First-principles data

crystal & system & method & remark & Arrhenius activation energy Ea,des for desorption of the intact molecule, T = 250 °C [eV] & log10[k_des,mol (s⁻¹)] at 150 °C & log10[k_des,mol (s⁻¹)] at 250 °C & log10[k_des,mol (s⁻¹)] at 350 °C & log10[k_des,mol (s⁻¹)] at 450 °C \\
\hline
methylated a-SiO2 (SiOCH model) with 2.8 Si-CH3 and 1.4 OH per nm² & methanesulfonic acid adsorbed, 1.45 nm² supercell & transition-state theory on rev-vdW-DF2//r2SCAN+rVV10 & not checked against measurements; one patch of a glass that a learned potential made; the slab may have a lower form & 0.81 & 8.0 & 9.9 & 11.1 & 12.0 \\